Simulation summary

crystal & symmetry & case & functional & remark & quadrupole coupling eQVzz/h of ⁹¹Zr [MHz] & net spin on the atom (in its Voronoi cell) [electrons] \\
\hline
monoclinic ZrO2 & P21/c & interstitial O, charge +1, spin 1/2, about C1 symmetry, nucleus: Zr with 8 O at 2.07 to 2.59 Å, 2.59 Å from the atom with the most spin & DD-PBE0 on HSE06 geometries & this charge is never the stable one & -26.5 & -0.004 \\